{"formula": "Au₅Sr₆", "sg": "#71", "xc": "r²SCAN", "optical dielectric constant (real part, 633 nm)": -6.5, "imaginary permittivity ε″ at 633 nm": 4.6}
{"formula": "Al₉Ni₂Ca", "sg": "#191", "xc": "r²SCAN", "shortest Ni–Al distance [Å]": 2.26, "shortest Ca–Al distance [Å]": 3.46}
{"formula": "CaCuW2O8", "sg": "P-1", "xc": "r²SCAN", "total magnetic moment per atom [μB per atom]": 0.00}
{"formula": "In₂CuSc", "sg": "#63", "xc": "r²SCAN", "position of the reflectivity dip [nm]": 480, "reflectivity at the bottom of the spectral dip [%]": 49}
{"formula": "TiHfON₂", "sg": "#107", "xc": "r²SCAN", "shortest Ti–O distance [Å]": 1.78, "shortest Hf–O distance [Å]": 1.97, "shortest Ti–N distance [Å]": 2.05}
{"formula": "Ru2HfGa", "sg": "Fm-3m", "xc": "r²SCAN", "volume-normalised absorption cross-section of a small spherical particle in water over 400–700 nm [μm²/μm³]": 11, "volume-normalised absorption cross-section of a small spherical particle in water over 700–1350 nm [μm²/μm³]": 8.0}
{"formula": "YbAl2C2", "sg": "P-3m1", "xc": "r²SCAN", "formation energy [eV atom⁻¹]": -0.41}
{"formula": "RbNiSe₂O₈", "sg": "#148", "xc": "HSE", "theoretical band gap [eV]": 2.26}
{"formula": "MgS₂O₆F₂ (magnesium fluorosulfate)", "sg": "#147", "xc": "r²SCAN+rVV10", "ab-plane hole mass [m_e]": 9.4}
{"formula": "Nb4GeC2As", "sg": "P-6m2", "xc": "r²SCAN", "Nb 4d electron count per atom (filled states)": 4.1, "occupied Nb 4d band centre relative to E_F [eV]": -3.56, "Ge 4s electron count per atom (filled states)": 1.3, "occupied Ge 4s band centre relative to E_F [eV]": -8.98, "Ge 4p electron count per atom (filled states)": 2.8, "occupied Ge 4p band centre relative to E_F [eV]": -3.07}
{"formula": "Fe₇MnCa₂Sr₆O₂₄", "sg": "#35", "xc": "r²SCAN+U", "magnitude of C_Q(Mn) [MHz]": 1.05, "highest NQR transition frequency for Mn [MHz]": 0.297}
{"formula": "UAsP", "sg": "#129", "xc": "r²SCAN", "remark": "metallic, and in good metals electrons carry most of the heat", "Pugh ratio (K/G)": 1.39, "longitudinal acoustic velocity [km s⁻¹]": 4.35, "transverse speed of sound [km s⁻¹]": 2.64, "average acoustic velocity [km s⁻¹]": 2.92, "Θ_D [K]": 317, "κ_min [W m-1 K-1]": 0.71}